Calculated properties

r²SCAN predicts that tetragonal Mg2SeS (P-4m2, No. 115) (temperature: 450) has a lattice thermal conductivity along c at 450 K by the Boltzmann equation in r2SCAN of 11.08 W/(m K).